Calculated properties

* gallium(III) arsenide, substitutional Ir impurity at the Ga site, charge +1, spin 1/2, about C3v symmetry, nucleus: Ir with 4 As at 2.38 to 2.40 Å, part of the defect and with the most spin: DD-PBE0 on HSE06 geometries (remark: transition-metal guests' couplings missed their lab check; sensitive to the k-mesh; the orbital term is left out, and may be large; the isotropic part lacks core polarization) anisotropic ¹⁹³Ir hyperfine constant b (A∥ = a + 2b) 20.9 MHz